First-principles data

Crystal, Case, Functional, Average bond length for the stretching mode [angstrom]
(101) surface of α-cristobalite SiO2 with 4.9 Q³ silanols/nm², "band of the O-H stretch of OH bonded to Hf (the highest in wavenumber of 3 such; one mode per cell) at the reacting site before the step Hf-O-H* + GaMe3 → Hf-O-GaMe2* + CH4 (earlier: HfCl4 binds at O-H and loses Cl as HCl, then H2O replaces the grafted group's Cl with OH, releasing HCl (three times)), supercell cross-section 1.6 nm²", GGA-PBEsol, 0.964